Compound	Case	Method	Remark	Result
β-Si3N4(0001) with 6.0 NH2 and 6.0 NH per nm²	band of the scissor of NH2 bonded to Ru and Si (one mode per cell) at the reacting site after the step Ru(chd)(CO)3 → Ru(chd)(CO)2* + CO (chd = 1,3-cyclohexadiene), 1.5 nm² cell	r2SCAN+rVV10	not checked against measurements; the product may have lower forms	infrared intensity (per cell, field normal to the surface) 2.9 km/mol
adsorbate-free Si(100) with tilted dimers in a p(2×2) arrangement	band of the antisymmetric deformation of CH3 bonded to N (mixed with the bend of CH bonded to two C and Hf; 12 modes per cell) at the reacting site after the step HfCp(NMe2)3 → Hf(C5H5)(NMe2)2* + NMe2*, cell area 1.2 nm²	rev-vdW-DF2	not checked against measurements; the product may have lower forms	infrared intensity (per cell, field normal to the surface) 7.4 km/mol
α-cristobalite SiO2(101) surface with 4.9 single silanol groups per nm²	band of the Si-O stretch of OH bonded to Si (mixed with the motion of the slab's own bonds; 2 modes per cell) at the reacting site before the step O-HfBr3* + NH3 → O-HfBr2(NH2)* + HBr (earlier: HfBr4 binds at O-H and loses Br as HBr), cell area 1.6 nm²	GGA-PBEsol	not checked against measurements; rough, from few k-points	infrared intensity (per cell, summed over both in-plane directions) 180 km/mol
O/Ir(111) at θ = 1/4 ML, fcc hollow sites, (2×2)	band of the Ru-C stretch of CH bonded to two C and Ru (mixed with the skeletal bend at CH bonded to two C and Ru; one mode per cell) at the reacting site after the step RuCp2 → Ru(C5H5)* + C5H5*, cell area 1.0 nm²	r2SCAN+rVV10	not checked against measurements; the product may have lower forms	infrared intensity (per cell, field normal to the surface) 0.0 km/mol